formula; space group; system; theory; result
SrZrPd2; P4/mmm; (110)-oriented surface, t_film = 9.6 Å; HSE06; mean density of states in a window of roughly ±0.2 eV centred on EF 0.550 states/eV per atom
MnFe3Co2; Cmmm; (100)-oriented surface, t_film = 7.9 Å; PBEsol; "mean density of states in a window of roughly ±0.2 eV centred on EF 0.960 states/eV per atom; spin polarization near EF 3.04 %; largest on-site spin moment 3.092 Bohr magnetons"